Calculated properties

crystal  symmetry  case  theory  remark  result
Si  Fd-3m  Fe interstitial at the vacancy-type Frank partial, Burgers vector 1/3⟨111⟩, line along ⟨110⟩, fault plane (111), core structure: 5/7 ring, with every atom fourfold, one defect per 15.4 Å of line  DFT (r2SCAN)  this method missed its lab check  segregation energy to the dislocation with E_F at VBM + 0.15 eV, sign chosen so that positive means attraction 0.59 eV; segregation energy to the dislocation with E_F at VBM + 0.54 eV, sign chosen so that positive means attraction 0.59 eV
dissociation step *WO(C6H6) → *WO + *C6H6 on the (110) facet of W  -  -  rev-vdW-DF2  this method puts whole depositions too far uphill; an adsorbate's ring lies on the surface, and has nearly left its metal  ΔE_r (each adsorbed species calculated separately) 0.54 eV
Al-N bond breaking by HF(aq) in AlN modeled as an AlCl2(H2O)-NH2 cluster  -  3 further explicit waters, etchant at 1 mol/L, a path on which the metal first binds the new group  r2SCAN-D4/SMD//B3LYP-D4  this method missed its lab check; the metal has fewer neighbors than in many solids, so may react far more easily than its film; the metal may hold too few waters; ωB97M-V's barriers on metals are below measured ones  Gibbs energy of activation at 25 °C taken as the largest increase from the reactants or any preceding minimum 57.6 kJ mol⁻¹; log10 of the pseudo-first-order Eyring rate constant per bond in s⁻¹ at 25 °C and 1 mol/L etchant 2.7
the aqueous cleavage of the Si-N bond of SiF3-NHSiH3 (a cluster model of silicon nitride) by F⁻  -  2 further explicit waters, etchant at 1 mol/L, associative path  ωB97M-V/SMD//B3LYP-D4  this method missed its lab check; ωB97M-V's Si-N barriers are far below those from measured etch rates  contribution of the gas-phase electronic energy to Δ‡G at T = 25 °C 79.2 kJ mol⁻¹; implicit solvation term in ΔG‡ (25 °C) -31.8 kJ mol⁻¹; ZPE part of the Gibbs barrier (25 °C) -7.0 kJ mol⁻¹; thermal correction to ΔH‡ at 25 °C (ZPE not included) -8.2 kJ mol⁻¹; activation entropy term −TΔS‡ at 25 °C 19.7 kJ mol⁻¹
hydrogenated a-SiC containing 42 atom % H (Si40C44H60 supercell)  -  reaction Si-H + H2S → Si-SH + H2 of one molecule with one Si-H bond, at one 1.49 Å bond picked as typical, with the attacked Si bonded to 2 H and 2 C, and the leaving H to 1 Si  transition-state theory on r2SCAN+rVV10  not checked against measurements; the glass is a bond-switching model; may be several orders of magnitude too high; no tunnelling or back reaction  log10 of the rate constant in s⁻¹ from the pre-reaction complex at 25 °C -21.4; common logarithm of the rate per bond in s⁻¹ at sorption equilibrium with 1 bar of gas at 25 °C -35.6
In-Ga-Zn oxide (amorphous, 3:2:1 metal atomic ratio)  -  Ga atom (bonded to 4 O; 3.90 Å from the defect) at an O vacancy (charge +2; the missing O was bonded to 2 In, 1 Ga and 1 Zn; nearest metals In at 2.3 Å, In at 2.3 Å, Ga at 2.3 Å, Zn at 2.4 Å and Ga at 3.6 Å)  DFT (r2SCAN)  not checked against measurements; a learned potential made the glass; includes a lasting rearrangement of the glass; without the cell's charged background, about 0.2 eV higher per unit of positive charge; with the core hole its sign may differ  Ga 1s XPS binding energy shift (initial-state approximation) referenced to the mean of all Ga sites in the defect-free film 0.01 eV; Ga 1s binding energy shift in the initial-state approximation, relative to the same atom without the defect -0.04 eV
HF/HCl etching of the Si–O bond of Si(OH)2–O in the cyclic cluster Si(OH)2O(SiH2O) modelling strained SiO2, in aqueous solution  -  3 further explicit waters, etchant at 1 mol/L, its parts already together, associative path  ωB97M-V/SMD//B3LYP-D4  this method missed its lab check; no saddle was found, so a constrained structure stands in for it; in ωB97M-V/SMD it lies below a neighboring minimum, so is no barrier from that side  ΔG(separated reactants → TS2) for Si–O bond cleavage with transfer of hydrogen at 25 °C -24.7 kJ mol⁻¹
MoSi2  I4/mmm  vacancy-assisted Pd migration, on Si's site, paired with a vacancy of Si  PBEsol on r2SCAN geometries  not checked against measurements; may not be converged with the cell's size  E_b(solute–vacancy), with E_b > 0 for attraction 0.02 eV
α-cristobalite SiO2(101) with a surface chlorine density of 4.9 nm⁻²  -  etch step (*O)SiCl3 + HCl(g) + H2O(g) → *OH + H2O(g) + SiCl4(g) (HCl breaking the last Si-O back bond, with H2O as the proton's relay; once the site has reacted with 2 HCl), 1.63 nm² cell  r2SCAN+rVV10  not checked against measurements  simultaneous adsorption energy of both reactant molecules (below zero when bound) -0.71 eV; reaction energy from separated reactants to separated products 0.40 eV; energy change on forming the adsorbed products from the separated reactants -0.73 eV; E_des (both gaseous products together) 1.12 eV
OH⁻-mediated Si–O bond scission in the SiO2 model cluster Si(OSiH3)F2-OSiH3 in water  -  no further explicit waters, etchant at 1 mol/L, associative path  PBE0-D3(BJ)/SMD//B3LYP-D4  this method missed its lab check; with so few waters the separated reactants lie too high, so the etchant seems too reactive  ΔG of the reactant complex vs. separated reactants (25 °C) 20.3 kJ mol⁻¹; ΔG of TS1 for Si-O bond formation at 25 °C with respect to the separate reactants 41.5 kJ mol⁻¹; free energy of the adduct intermediate relative to the isolated reactants at 25 °C -104.4 kJ mol⁻¹; ΔG(separated reactants → TS2) for Si–O bond cleavage with transfer of hydrogen at 25 °C -36.8 kJ mol⁻¹; relative Gibbs energy of the post-reaction complex (25 °C, separated reactants as zero) -77.0 kJ mol⁻¹
an extra C atom in amorphous Ru80P20  -  mean over cells  r2SCAN on a learned potential's geometries  a learned potential made the glass; too high, as those sites weren't relaxed in DFT  median excess energy of the other sites over the most stable one 1.53 eV
pristine InP(110)  -  In atom (in C2H6In; bonded to 2 C, and to 2 P of the surface) of the adsorbed product of the step InMe3 → InMe2* + Me*, coverage 0.68 per nm²  HSE06 ΔSCF on r2SCAN+rVV10 geometries  not checked against measurements; the product may have lower forms  In 3d5/2 binding energy shift relative to In bonded to 3 C in gas-phase trimethylindium -1.16 eV
gas-phase dissociation Cu(OH)(iPr-amd) → Cu(iPr-amd) + OH  -  iPr-amd: N,N'-diisopropylacetamidinato  PBE0-D3(BJ)//ωB97X-D3(BJ)  not checked against measurements  dissociation energy at 0 K 3.28 eV
wurtzite BeO  P63mc  point defect Ru_i, in the lowest form on its migration path  DFT (PBEsol)  a rival form or path lies close; not checked against measurements  defect relaxation volume in charge state +1 at E_F = E_VBM 22.1 Å³; V_rel (q = +1, E_F = CBM) 29.8 Å³
wurtzite ZnO(10-10) surface, hydroxylated to 3.0 terminal OH nm⁻² and 3.0 bridging OH nm⁻², with 3.0 H2O nm⁻²  -  reaction O-H* + SiH2Cl2 → O-SiH2Cl* + HCl (first ligand exchange), 1.34 nm² cell  transition-state theory on r2SCAN+rVV10  this method missed its lab check on barriers; a higher saddle may lie on the way  common logarithm of the rate constant in s⁻¹ for the adsorbed reactant to cross the barrier at 400 °C 6.8
wurtzite AlN  -  point defect Sn_Al, charge 0, spin 1/2, about Cs symmetry, nucleus: Sn with 4 N at 2.10 to 2.16 Å, part of the defect and with the most spin  hybrid DFT (HSE06)  this charge is never the stable one; the isotropic part lacks core polarization  smallest-magnitude principal value of the ¹¹⁹Sn hyperfine tensor -10627 MHz; principal ¹¹⁹Sn hyperfine coupling constant of intermediate magnitude -10630 MHz; tin-119 hyperfine tensor eigenvalue with the largest absolute value -10965 MHz
transition state 3 for the HF2⁻-mediated scission of the Si–Si bond in SiH2(SiH3)–SiH3 (model cluster for Si) in water  -  2 further explicit waters, etchant at 1 mol/L, associative path; at this point: Si-O forms and 2 H transfers  B3LYP-D4/C-PCM  -  internuclear distance of the scissile Si–Si bond to the leaving group 4.023 Å; imaginary frequency (absolute value) 569 cm-1; silicon–oxygen separation along the forming bond 2.514 Å; angle between the incoming and leaving groups at the reaction center 100 °
In-Ga-Zn oxide (amorphous, 5:1:6 metal atomic ratio)  -  In atom (bonded to 5 O; 2.89 Å from the defect) at an O vacancy (charge 0; the missing O was bonded to 3 In and 1 Zn; nearest metals Zn at 1.6 Å, In at 2.1 Å, In at 2.3 Å, In at 2.8 Å and In at 2.9 Å)  DFT (r2SCAN)  not checked against measurements; a learned potential made the glass; with the core hole its sign may differ  In 1s XPS binding energy shift (initial-state approximation) referenced to the mean of all In sites in the defect-free film 0.00 eV; In 1s binding energy shift in the initial-state approximation, relative to the same atom without the defect -0.06 eV
O vacancy with added 2 F near the interface of amorphous Al2O3 on SnO(001)  -  2.7 Å into the SnO from interface 1  HISS  one site in one model; its depth differs with its charge; not checked against measurements  binding energy against dissociation into 2 free F atoms (positive = bound), with charge 0 conserved 10.28 eV
tetragonal GeO2  -  point defect Pd_Ge, charge -1, spin 1/2, about C2h symmetry, nucleus: Ge with 6 O at 1.87 to 1.92 Å, 3.42 Å from the atom with the most spin, mean of 2 alike  PBEsol on HSE06 geometries  the isotropic part lacks core polarization  ⁷³Ge Fermi contact hyperfine interaction -3.60 MHz; anisotropic ⁷³Ge hyperfine coupling constant b (A∥ = a + 2b) -0.08 MHz
gaseous CoClBr  -  name: bromochlorocobalt  G0W0@ωB97X-D3(BJ)//ωB97X-D3(BJ)  not checked against measurements  negative of the energy of occupied level 7 relative to vacuum, counted from the highest, degenerate levels grouped 12.6 eV; negative of the energy of occupied level 8 relative to vacuum, counted from the highest, degenerate levels grouped 12.7 eV; negative of the energy of occupied level 9 relative to vacuum, counted from the highest, degenerate levels grouped 14.4 eV; negative of the energy of occupied level 10 relative to vacuum, counted from the highest, degenerate levels grouped 14.8 eV; negative of the energy of occupied level 11 relative to vacuum, counted from the highest, degenerate levels grouped 15.5 eV; negative of the energy of occupied level 12 relative to vacuum, counted from the highest, degenerate levels grouped 15.7 eV
bare Ge(100), with buckled dimers (p(2×2))  -  N atom (in C6H14N; bonded to 2 C, and to Ge of the surface) of the adsorbed product of the step SiH3(NiPr2) → SiH3* + NiPr2*, coverage 0.78 per nm²  r2SCAN on r2SCAN+rVV10 geometries  the product may have lower forms  ground-state Bader charge of N -1.25 e; N Bader charge (core-hole state, incl. hole charge) -1.19 e; increase in the adsorbate's Bader electron population with the core hole (an overestimate of the charge transfer) 0.36
vacancy-compensated Tb-doped Hf0.5Zr0.5O2 in the antipolar Pbca structure, 6.25% Tb on cation sites, 1.56% V_O on O sites  -  stress-free, one quasi-random Hf15Zr15Tb2O63 cell  DFT (r2SCAN)  not checked against measurements  energy above the polar orthorhombic phase (Pca2_1) -9.0 meV per formula unit
bare monoclinic HfO2(-111) slab  -  one impact of a neutral 25 eV O atom, incident along the normal, on a line that passes 0.80 Å from O 1.2 Å below the top and 1.59 Å from Hf 1.2 Å below the top, slab at 0 K  PBEsol on r2SCAN geometries  not checked against measurements; one trajectory, not a mean  net energy change after the O impact: relaxed slab with the O plus whatever left it at rest, minus pristine slab plus free O -2.17 eV
lone Fe ad-atom directly on InAs(110), with no layer in between  -  -  rev-vdW-DF2  the same calculation in r2SCAN+rVV10 missed its lab check on barriers; the adatom is metastable, as it's lower once it enters or rearranges the surface; it may sink or react before it hops; it lies within the top layers, so is no ordinary adatom; assumes that the spin changes freely along the path; functionals disagree on its spin  adatom migration barrier for hopping in the most favourable direction 0.360 eV; adatom migration barrier for hopping in the second most favourable direction 1.188 eV
monoclinic (P21/c) ZrO2 with La on 9.38% of the cation sites and V on 9.38% of the cation sites  -  stress-free, one quasi-random Zr26La3V3O64 cell  r2SCAN+rVV10  not checked against measurements  smallest pseudocubic lattice constant 5.154 Å; intermediate pseudocubic lattice parameter 5.209 Å; longest pseudocubic lattice parameter 5.395 Å
a single Ir adatom at a B step (with a triangular microfacet), with Co in every second site of its edge, of Ir(111)  -  -  transition-state theory on PBEsol  the same calculation in r2SCAN+rVV10 missed its lab check on barriers; the adatom is metastable, as it's lower once it enters or rearranges the surface; the added element's arrangement is assumed; the prefactor is assumed, and may be tenfold off  k_ex,down per path (T = 25 °C) 1.1e+08 s⁻¹; k_ex,down per path (T = 100 °C) 8.4e+08 s⁻¹; k_ex,down per path (T = 250 °C) 8.4e+09 s⁻¹; k_ex,down per path (T = 400 °C) 3e+10 s⁻¹
Al solute at the Σ9 (114)[1-10] STGB in fcc Rh  -  0.82 solute atoms per nm²  DFT (PBEsol)  the same calculation in r2SCAN missed its lab check  lowest segregation energy E_seg,min with respect to the most stable solute site in bulk Rh (negative if bound) -0.19 eV
aqueous conversion of [Rh(C3H2O4)(H2O)4]⁺ (octahedral, singlet, ligand bound by 2 carboxyl O) to [Rh(C3H3O4)(OH)(H2O)4]⁺ (octahedral, singlet, ligand bound by 1 carboxyl O, protonated at carboxyl O)  -  balanced by liquid water; ligand, in any protonation state: malonate  r2SCAN-D4/SMD//B3LYP-D4 with no outer waters  not checked against measurements  ΔG° at 25 °C 22.5 kJ mol⁻¹
gaseous GeH3(NMe2)  -  name: (dimethylamino)germane  G0W0@ωB97X-D3(BJ)//ωB97X-D3(BJ)  -  negative of the energy of occupied level 7 relative to vacuum, counted from the highest, degenerate levels grouped 15.3 eV; negative of the energy of occupied level 8 relative to vacuum, counted from the highest, degenerate levels grouped 15.5 eV; negative of the energy of occupied level 9 relative to vacuum, counted from the highest, degenerate levels grouped 18.3 eV
Ru2Al3  I4/mmm  vacancy-assisted Ca migration, on Ru's site, paired with a vacancy of Ru, rich limits set by the pure elements or spontaneous vacancies, ignoring other compounds  optB86b-vdW on r2SCAN geometries  the same calculation in r2SCAN missed its lab check; diffusion in real samples may be far faster  Q with thermal equilibrium vacancies (Ru-rich limit) 4.61 eV; Q with thermal equilibrium vacancies (Al-rich limit) 2.94 eV
ScF3(100) at its sixfold site  -  ligand transfer F* + Si(CH3)4 → CH3* + SiF(CH3)3, which hands CH3 to a top Sc atom (originally bonded to 6 F), 1.62 nm² cell  HSE06-D3(BJ)//r2SCAN+rVV10  r2SCAN+rVV10 missed its lab check on barriers  activation barrier relative to the adsorbed state 1.99 eV; transition-state energy relative to the separated reactants 1.11 eV; reverse barrier height referenced to an intermediate 0.96 eV; effective barrier including desorption, defined as the largest rise from any state to a later state 2.19 eV